Calculated properties

V_O close to the interface of SiO<sub>2</sub> with unstrained Si<sub>0.25</sub>Ge<sub>0.75</sub>(001), 2.9 Å into the amorphous SiO2 from interface 2, at a site bonded to 2 Si by r2SCAN (remark: one site in one model; one charge is only metastable; the same calculation in HSE06 missed its lab check) -> (+2/+1) charge transition level above the VBM of Si<sub>0.25</sub>Ge<sub>0.75</sub> -0.59 eV, (+2/0) charge transition level above the VBM of Si<sub>0.25</sub>Ge<sub>0.75</sub> -1.90 eV, (+1/0) charge transition level above the VBM of Si<sub>0.25</sub>Ge<sub>0.75</sub> -3.20 eV
bare ruthenium (0001) substrate, band of the Si-H stretch of SiH bonded to three Ru (one mode per cell) at the reacting site after the step SiH3* → SiH2* + H* (earlier: SiH4 dissociates at its bond to H), 1.0 nm² cell by PBEsol (remark: other bonds also changed, which the equation doesn't show; the product may have lower forms) -> average interatomic distance in the bonds that stretch 1.506 Å
amorphous In-Ga-O with In:Ga = 1:2, O atom (bonded to 3 Ga; 3.30 Å from the defect) at an O vacancy holding one H (charge -1; as H on metal; the missing O was bonded to 3 In and 1 Ga; nearest metals Ga at 1.8 Å, In at 2.2 Å, In at 2.4 Å, In at 2.7 Å and Ga at 2.8 Å) by HSE06 on r²SCAN geometries (remark: such values missed their lab check; a learned potential made the glass; metals trap two of the electrons, and in HSE06 such forms are almost never as stable as charge +1; includes a lasting rearrangement of the glass) -> ¹⁷O NMR quadrupolar coupling parameter C_Q 4.08 MHz
gaseous MoCl(NCMe)2, name: bis(acetonitrile)chloromolybdenum by r²SCAN-D4//ωB97X-D3(BJ) (remark: not checked against measurements) -> vertical IE 7.60 eV, first adiabatic ionization energy (cation relaxes to a rearranged structure) 6.91 eV, vertical electron affinity EA_v 0.90 eV, vertical photodetachment energy of the anion 1.68 eV
amorphous mixed oxide of indium, gallium and zinc in the atomic proportions 4:1:1, O atom (bonded to 1 In, 1 Ga and 1 Zn at 1.83 to 2.13 Å), defect-free, quenched sample 6 by HSE06 on r²SCAN geometries (remark: such values missed their lab check; a learned potential made the glass) -> ¹⁷O NMR quadrupolar coupling parameter C_Q -4.16 MHz
RhSi (Pnma), S trapped at a vacancy of Si, S next to 6 Rh and 2 Si by r2SCAN -> energy quantum of the softest of the three localised sulfur vibrations with the host held fixed 31 meV, S LVM energy (middle of 3 modes, fixed host) 36 meV, highest of the three localised-mode energies of sulfur (frozen host) 39 meV
initially bare tetragonal SrTiO3(001), TiO2-ended, after replacing 14.9 O per nm² by S, 1.21 nm² cell by HSE06//r²SCAN+rVV10 (remark: a rebuilt layer, which a real surface needn't reach) -> vacuum potential energy step change from the unmodified surface, relative to the deep-slab potential 1.35 eV
ZB AlN containing 12.5% beryllium and 12.5% zirconium (cation basis), stress-free, one quasi-random Al36Be6Zr6N48 cell by HSE06 on r²SCAN+rVV10 geometries (remark: not checked against measurements) -> VBO vs. wurtzite phase, anion-site alignment -0.40 eV, ΔCBM vs. wurtzite, anion alignment -0.23 eV